{"formula": "δ-molybdenum mononitride", "sg": "P6_3mc", "xc": "rev-vdW-DF2", "density of states within about 0.4 eV of the Fermi level [states/eV per atom]": 0.388}
{"formula": "HgZn3O4", "sg": "Pmn2_1", "case": "bismuth replacing mercury (BiHg), sublattice concentration 1/4", "xc": "r²SCAN+D4", "remark": "doubtful: it includes the strain energy of another functional's geometry", "substitution energy [eV]": -0.96}
{"formula": "Ba2ZnAl2", "sg": "C2/m", "case": "mercury replacing zinc (HgZn), sublattice concentration 1/7", "xc": "optB88-vdW", "density of states within about 0.4 eV of the Fermi level [states/eV per atom]": 0.731}
{"formula": "calcium metaniobate", "sg": "C2/m", "case": "neutral calcium vacancy (VCa), relative to the pure elements, supercell of 36 atoms", "xc": "LDA", "remark": "doubtful: it includes the strain energy of another functional's geometry", "formation energy [eV]": 12.08}
{"formula": "Cd3O2Cl2", "sg": "P2_1/c", "xc": "PBEsol", "formation energy [eV per atom]": -1.10}
{"formula": "WMoTeS2Se", "case": "2D sheet", "xc": "LDA (VWN)", "remark": "doubtful: it includes the strain energy of another functional's geometry", "energy of mixing from WMoS3Se and WMoTe3Se as such sheets [meV/atom]": 26.96}
{"formula": "YPt2Al (10-10)", "sg": "P6_3/mmc", "case": "d_slab = 3.7 Å", "xc": "MVS", "work function [eV]": 3.35}
{"formula": "Y4N3", "sg": "R-3m", "case": "(11-20) surface, 6.9 Å film", "xc": "HSE06", "remark": "doubtful: it includes the strain energy of another functional's geometry", "surface energy [J/m²]": 1.73}
{"formula": "MgMn2F6 (0001)", "sg": "R-3", "case": "d_slab = 10.1 Å", "xc": "HSE12", "net magnetic moment [μB per atom]": 1.11}
{"formula": "Y4AlS3", "sg": "Cmmm", "case": "oxygen replacing sulfur (OS) (site 2 of 2), sublattice concentration 1/12", "xc": "PBEsol", "substitution energy [eV]": -0.58}
{"formula": "W2SeTe3", "sg": "P2/m", "case": "2D sheet, 2L", "xc": "LDA", "electron affinity [eV]": 3.83}
{"formula": "PuTe2", "sg": "P4/nmm", "case": "neutral Te vacancy (5-fold site), 24-atom cell", "xc": "r2SCAN", "density of states within about 0.4 eV of the Fermi level [states/eV per atom]": 0.925, "spin polarisation near the Fermi level [%]": 86.78, "net spin moment of the cell [μB]": 42.2, "largest spin moment on one atom [μB]": 5.171}
{"formula": "Li6S2Se", "sg": "C2/m", "case": "As substituting for S, 1 in 8", "xc": "PBEsol", "substitution energy [eV]": 3.45}
{"formula": "Mo5WGe6Si6", "sg": "Amm2", "xc": "PET-OMAD-S (machine-learned potential)", "volume [Å³ per atom]": 14.1}
{"formula": "beta-KP2SbSe6", "case": "neutral phosphorus vacancy (VP) (site 2 of 2), 40-atom supercell", "xc": "HSE06", "mean outward shift of the defect site's first shell of neighbours [Å]": -0.373, "largest shift of a host atom [Å]": 1.589}
{"formula": "tungsten monoboride", "sg": "C2/c", "case": "chlorine replacing boron (ClB), sublattice concentration 1/14", "xc": "r2SCAN", "substitution energy [eV]": 7.00}
{"formula": "V2CoNi2Si4", "sg": "I4mm", "xc": "MACE-MPA-0 (machine-learned potential)", "bulk modulus [GPa]": 144}
{"formula": "MgAl2Te4", "sg": "Ama2", "xc": "MGGAC", "hole mass (harmonic mean over directions) [m_e]": 0.751}
{"formula": "YSc2O4", "sg": "Cmcm", "case": "neutral oxygen self-interstitial (O_i), relative to the pure elements, supercell of 42 atoms", "xc": "MACE-MPA-0 (machine-learned potential)", "formation energy [eV]": -3.98}
{"formula": "Ta3MoAsP3", "sg": "Amm2", "case": "vanadium replacing molybdenum, 25% V doping", "xc": "r²SCAN+SOC", "density of states within about 0.4 eV of the Fermi level [states/eV per atom]": 0.305}
{"formula": "K3TiNb2O9", "sg": "P-3m1", "case": "neutral Ti-on-Nb antisite, 30-atom cell, from the pure elements", "xc": "MACE-MPA-0 (machine-learned potential)", "formation energy [eV]": 1.01}
{"formula": "K8Au2TeCl5", "sg": "Cmmm", "case": "distant dopant pair", "xc": "r²SCAN+rVV10", "net spin moment of the cell [μB]": 2, "largest spin moment on one atom [μB]": 0.659}
{"formula": "MgCdGe2P4", "sg": "I-4", "case": "sulfur replacing phosphorus (SP), sublattice concentration 1/16", "xc": "HSE06", "calculated widest gap near the Fermi level [eV]": 1.466, "calculated gap between filled and empty levels [eV]": 0.000}
{"formula": "MgCd2ZnO4", "sg": "Cm", "xc": "PBEsol", "formation energy [eV per atom]": -1.51}
{"formula": "Ta8VN9", "sg": "R3m", "case": "far pair", "xc": "HSEsol", "density of states within about 0.4 eV of the Fermi level [states/eV per atom]": 0.031}
{"formula": "ZrCu4Zn", "sg": "F-43m", "case": "neutral zinc vacancy (VZn), 24-atom supercell", "xc": "HSE03", "density of states within about 0.4 eV of the Fermi level [states/eV per atom]": 0.387}
{"formula": "L12 Ni3Fe (3 1 1)", "sg": "Pm-3m", "case": "d_slab = 6.3 Å", "xc": "optPBE-vdW", "remark": "doubtful: it includes the strain energy of another functional's geometry", "surface energy [J/m²]": 2.47}
{"formula": "Ba6ZrS8", "sg": "Fm-3m", "case": "neutral sulfur vacancy (VS) (5-fold site), 30-atom supercell", "xc": "r2SCAN", "largest shift of a host atom [Å]": 0.298}
{"formula": "NbWIr2", "sg": "Pmmm", "case": "neutral niobium vacancy (VNb), 32-atom supercell", "xc": "r2SCAN", "density of states within about 0.4 eV of the Fermi level [states/eV per atom]": 0.745}
{"formula": "Nb6CuPb", "sg": "Pm-3", "xc": "optPBE-vdW", "density of states within about 0.4 eV of the Fermi level [states/eV per atom]": 1.272}
{"formula": "Zr8Bi (0 0 1)", "sg": "I4/mmm", "case": "d_slab = 8.4 Å", "xc": "r²SCAN+SOC", "density of states within about 0.2 eV of the Fermi level [states/eV per atom]": 1.381}
{"formula": "RbCdSbBr2Cl4", "sg": "C2", "xc": "optPBE-vdW", "remark": "doubtful", "mean electron effective mass [electron masses]": 1.14}